Calculated properties

| Compound | Space group | Functional | Theoretical bandgap [eV] |
|---|---|---|---|
| CaCN2 | R-3m, No. 166 | HSE06 hybrid DFT | 4.8 |